Simulation summary

With r2SCAN+rVV10, we obtain for a surface Si atom (bonded to 2 O and C, and to Cl of the adsorbate; 1.9 Å below the adsorbate-free surface's top heavy atom) beside reacted BCl3 (split into CH3BCl2 (with CH3 from the slab, with no bond to the surface) and Cl (on Si)) on amorphous SiO2 with 4.1 Si-CH3 per nm² (coverage 0.69 per nm²) (remark: one small patch, and a learned potential made the glass; other products may be lower) a minimum bond distance r_min(Si–O) of 1.62 angstrom, a longest Si–O bond length of 1.64 angstrom, an internuclear distance of the silicon-carbon bond of 1.83 angstrom and a bond length between surface Si and adsorbate Cl of 2.04 angstrom.